First-principles data

1. C5Nb2TaV2 (C2/m), Va(V)^{0}, simulation box of 30 atoms: GGA-PBEsol density of states within about 0.4 eV of the Fermi energy 0.357 states/eV per atom
2. Al2CoLaMg (P4/mmm), Cu(Co), 1-in-8 replacement: r²SCAN density of states within about 0.4 eV of the Fermi energy 0.403 states/eV per atom
3. Al3Co2Nb (P4/mmm), Vac(Co)^{0}, simulation box of 24 atoms: HSE06 density of states within about 0.4 eV of the Fermi energy 0.331 states/eV per atom
4. Sr2Ir2Si5Ge (Amm2): r²SCAN density of states within about 0.4 eV of the Fermi energy 0.351 states/eV per atom, excess enthalpy over a mechanical mixture of I4mm SrIrGe3 and I4mm SrIrSi3 -7.814 meV per atom
5. YZr5N6 (C2/m): GGA-PBEsol density of states within about 0.4 eV of the Fermi energy 0.302 states/eV per atom
6. AlV3Zr2 (R-3m), Va(Al)^{0}, simulation box of 24 atoms: r²SCAN density of states within about 0.4 eV of the Fermi energy 1.555 states/eV per atom
7. C11b Cr2Al (I4/mmm): HSE06 density of states within about 0.4 eV of the Fermi energy 0.470 states/eV per atom
8. TaNb2C2 (R-3m), Mo substituting for Nb, 1 in 14: r2SCAN+SOC density of states within about 0.4 eV of the Fermi energy 0.400 states/eV per atom
9. Fe2MnSi (Fm-3m), Be(Fe), doped with 25% beryllium: AM05 density of states within about 0.4 eV of the Fermi energy 0.800 states/eV per atom, net spin magnetisation per cell 6.017 Bohr magnetons, max. atomic spin moment m_s 2.195 Bohr magnetons
10. HfLaN3Nb (P21/m), Vac(La)^{0}, simulation box of 24 atoms: r2SCAN+SOC density of states within about 0.4 eV of the Fermi energy 0.363 states/eV per atom
11. NbNiGe (Pnma): optB86b-vdW density of states within about 0.4 eV of the Fermi energy 0.625 states/eV per atom
12. HfS2SnTe2 (P3m1), Te(S)^{0} (next to 3 Hf), simulation box of 24 atoms: LDA density of states within about 0.4 eV of the Fermi energy 0.278 states/eV per atom
13. AlCuPt2 (P4/mmm): r²SCAN density of states within about 0.4 eV of the Fermi energy 0.207 states/eV per atom
14. Ba2LiO6Pt (Fm-3m), Vac(Li)^{0}, simulation box of 40 atoms: GGA-PBEsol density of states within about 0.4 eV of the Fermi energy 0.729 states/eV per atom
15. B3CaN6Sr4 (Im-3m): vdW-DF-cx density of states within about 0.4 eV of the Fermi energy 0.387 states/eV per atom
16. LiZr3 (I4/mmm), Hf(Li), 1-in-8 replacement: HSE06 density of states within about 0.4 eV of the Fermi energy 0.883 states/eV per atom
17. Ag5MgZn (P4/mmm), Mg(i)^{0}, simulation box of 28 atoms: LDA density of states within about 0.4 eV of the Fermi energy 0.300 states/eV per atom
18. HfTa3C2As2 (P3m1): r2SCAN+SOC density of states within about 0.4 eV of the Fermi energy 0.256 states/eV per atom
19. Cu2GeTe3 (Cm), B(Ge), 1-in-5 replacement: optPBE-vdW density of states within about 0.4 eV of the Fermi energy 0.269 states/eV per atom
20. InNi3 (Pm-3m), Mn(Ni), doped with 4.17% manganese: HISS (remark: doubtful: the run may have ended in a false, metastable or unconverged electronic or spin state) density of states within about 0.4 eV of the Fermi energy 0.302 states/eV per atom, spin polarization near the Fermi level -18.25 %, net spin magnetisation per cell 11.53 Bohr magnetons
21. Mn2Ni3Ge (R-3m), Sb substituting for Ge, 1 in 4: r²SCAN density of states within about 0.4 eV of the Fermi energy 0.511 states/eV per atom, spin polarization near the Fermi level -19.56 %, net spin magnetisation per cell 36.54 Bohr magnetons, max. atomic spin moment m_s 4.058 Bohr magnetons
22. C4NbZr4 (I4/m), Hf(Zr), 1-in-16 replacement: HSE06 density of states within about 0.4 eV of the Fermi energy 0.348 states/eV per atom
23. GaScY (P4/nmm), Sr(Y), 1-in-8 replacement: r²SCAN density of states within about 0.4 eV of the Fermi energy 1.042 states/eV per atom
24. RuV3Zr2 (P63/mmc), Ti(Zr), 1-in-12 replacement: r2SCAN+SOC density of states within about 0.4 eV of the Fermi energy 0.953 states/eV per atom